Simulation summary

amorphous InGaZnO4 with a low mass density of 4.75 g cm⁻³, O atom (bonded to 4 Zn; 2.58 Å from the defect) at an O vacancy holding two H (charge 0; as two H on metals; the missing O was bonded to 2 In and 1 Zn; nearest metals In at 2.1 Å, In at 2.5 Å, Zn at 2.5 Å, Zn at 2.6 Å and Zn at 3.7 Å); LAK on r2SCAN geometries (remark: such values missed their lab check; a learned potential made the glass); ¹⁷O quadrupole coupling C_Q (eQV_zz/h): 1.87 MHz
amorphous In-Zn oxide (In:Zn = 1:1), O atom (bonded to 1 In and 3 Zn; 3.14 Å from the defect) at interstitial H (charge +1; as a hydroxyl; nearest metals Zn at 2.3 Å, Zn at 2.5 Å, In at 2.6 Å, Zn at 2.9 Å and In at 2.9 Å); r2SCAN meta-GGA (remark: such values missed their lab check; a learned potential made the glass); ¹⁷O quadrupole coupling C_Q (eQV_zz/h): -1.95 MHz; electric-field-gradient (EFG) asymmetry η: 0.82